SrNi2As2 in I4/mmm, (101) surface, 7.7 Å film by MACE-MPA-0 (machine-learned potential) -> surface energy per unit area 0.65 J/m2
CaLiAs in P-62m, (10-10) surface, 6.2 Å film by HSE06@PBE -> electron affinity (EA) 2.39 eV
Al3Cu in R-3m, No. 166, (11-20) facet, 8.5-Å-thick slab by PBE -> ⟨d_NN⟩ 2.594 Å, height difference between the highest and lowest nuclei in the film 6.934 Å, minimum interatomic distance 2.474 Å
zinc telluride (ZnTe), thin film exposing the (10-10) face, film thickness ~7 Å by AM05 -> valence band maximum below the vacuum level 5.16 eV
wurtzite gallium phosphide in P63mc, No. 186, (10-10) facet, 9.9-Å-thick slab by r2SCAN -> electron affinity (EA) 3.77 eV; vs lab value: GaP (F-43m): electron affinity = 4 eV (300 K)
ordered CdI1.5Cl0.5 in R-3m, No. 166, nanosheet, number of layers: 2 by HSE06@PBE -> valence band maximum below the vacuum level 6.89 eV
chalcopyrite silver aluminum selenide, (1 1 0) facet, 10.4-Å-thick slab by LDA -> valence band maximum below the vacuum level 5.99 eV
iron monoboride (FeB), thin film exposing the (010) face, ≈7 Å thick, Fe → Co substitution at the outermost Fe sites by r2SCAN -> electronic DOS in a window of about ±0.2 eV centered on the Fermi energy 0.481 states/eV per atom, spin polarisation in the vicinity of the Fermi level -54.71 %, largest local magnetic moment (spin contribution) 1.925 μB
AuIn4Mn in I422, No. 97 by PBE -> cell volume per atom 22.1 Å³ per atom
MgTe in Fm-3m, (110) surface, 4.2 Å film by PBEsol+D3(BJ) (remark: doubtful: it includes the strain energy of another functional's geometry) -> surface energy per unit area 0.66 J/m2
zirconium diselenide (ZrSe2) in P-3m1, No. 164, Lu substituting for Zr, biaxial ε_∥ = +0.75% on (0001), 25% Lu by PBE+D3(BJ) -> cell length a 3.768 Å, cell length c 5.983 Å, average distance from the dopant site to its 6 nearest neighbors 2.753 Å, change in average atomic volume -0.576 %
NbScSi2 in Pmc21, No. 26, neutral Si-site vacancy (next to 3 Nb, 4 Sc and 2 Si), 32-atom cell, μ_i = μ_i(pure element) by r2SCAN (remark: doubtful: it includes the strain energy of another functional's geometry) -> formation energy 2.63 eV
Al6CuPt2 in P-3m1, No. 164, neutral Cu self-interstitial, 36-atom cell, μ_i = μ_i(pure element) by AM05 (remark: doubtful: it includes the strain energy of another functional's geometry) -> formation energy -0.50 eV
Ru3Si2VZr3 in P-62m, No. 189, (10-10) facet, 5.7-Å-thick slab by PBE -> work function φ 3.63 eV
NaSn2 in C2/m, In substituting for Sn (site 2 of 5), 1 in 16 by PBEsol -> substitution energy 0.18 eV
SSeV in P63mc, No. 186, nanosheet, 1-layer slab by LDA (remark: doubtful) -> work function φ 5.54 eV
YScIn2N4 in R-3m, (11-20) surface, 8.3 Å film by HSEsol -> computed band gap E_g 0.87 eV
GaIn5Se6, nanosheet by PBEsol (remark: doubtful) -> valence band maximum below the vacuum level 5.98 eV
GeMgO4Zn in I212121, No. 24 by HSE06@PBE -> computed largest E_g near the Fermi energy 4.249 eV, computed highest occupied to lowest unoccupied eigenvalue gap 4.249 eV
Hg2MnS3 in I-4m2, No. 119, Se substituting for S (next to 2 Hg and 2 Mn), 1/12 substitution by PBE -> net magnetic moment of the simulation cell (spin only) 0.000 μB, largest local magnetic moment (spin contribution) 4.122 μB
CdS2SeZn2 in I-4m2, No. 119, (1 0 0) facet, 7.9-Å-thick slab by HSE06@PBE -> electron affinity (EA) 3.72 eV
calcium bromide chloride (CaBrCl) in P2/m, No. 10, (1 1 0) facet, 14.2-Å-thick slab by HSE06@PBE -> computed minimum direct band gap 5.892 eV
ErNiRuSi2 in I-4m2, No. 119 by PBE -> E_f -0.83 eV/atom
ordered Cd0.5Zn0.5Se in P3m1, No. 156 by MACE-MPA-0 (machine-learned potential) -> E_f -0.66 eV/atom
monoclinic hafnium oxide, (0 0 1) facet, 5.3-Å-thick slab by HSE06+D3(BJ) -> valence band maximum below the vacuum level 8.10 eV
ordered SrCl1.5I0.5 in P-6m2, No. 187 by LDA -> E_f -2.28 eV/atom
Pb4SSe2Te in I4/mmm, No. 139, (1 0 0) facet, 6.2-Å-thick slab by PBEsol -> electron affinity (EA) 3.28 eV
MoTi, thin film exposing the (010) face, ≈9-Å-thick layer, film plane {110} in the underlying cubic frame by PBEsol -> electronic DOS in a window of about ±0.2 eV centered on the Fermi energy 1.121 states/eV per atom
AlCuNi in Imm2, No. 44 by PET-OMat-S (machine-learned potential) -> E_f -0.35 eV/atom
oP10-iron tetraboride, (0 1 0) facet, 7.9-Å-thick slab by LDA (remark: doubtful: it includes the strain energy of another functional's geometry) -> surface energy per unit area 4.35 J/m2
TiInO3 in R3c by RPBE (remark: doubtful: it includes the strain energy of another functional's geometry) -> alloy formation enthalpy from the R-3c parent compounds In2O3 and Ti2O3 59.20 meV per atom
ordered In0.6Ga0.4As in Cm, No. 8, neutral As-site vacancy (next to 3 Ga and 1 In), 30-atom cell, μ_i = μ_i(pure element) by r2SCAN -> formation energy 3.19 eV